Computed values

Within r²SCAN, calcium rhodium germanide (Ca8Rh2Ge) (Cm) is found to have an electric field gradient (EFG) Vzz at rhodium nuclei of -4.16 ×10²¹ V/m², an EFG asymmetry parameter η at the Rh site of 0.58, an electric field gradient (EFG) Vzz at germanium nuclei of 9.76 ×10²¹ V/m², an EFG asymmetry parameter η at the Ge site of 0.41, an absolute value of the nuclear quadrupole coupling constant of germanium of 46.2 MHz and a maximum germanium nuclear quadrupole resonance (NQR) frequency of 7.60 MHz.